First-principles data

* Cs₂NiCl₅ (space group I4mm): optPBE-vdW net magnetic moment μ 0.12 μB/atom
* Co₂Ag (space group P3̄m1), (101̄1) facet, 8.9-Å-thick slab: r2SCAN net magnetic moment μ 1.26 μB/atom